First-principles data

r²SCAN+D3(BJ) predicts that MgSc2GeO6 (P21/c, #14) has a relative permittivity εr (electronic contribution, averaged over directions) of 4.225 and a static refractive index n(0) averaged over directions of 2.055. GGA-PBEsol gives Pb4S3Se (R-3m) a length of lattice vector a of 4.209 angstrom, a c of 41.24 angstrom, a volumetric mass density of 7.906 g cm⁻³ and a ⟨dNN⟩ of 2.966 angstrom.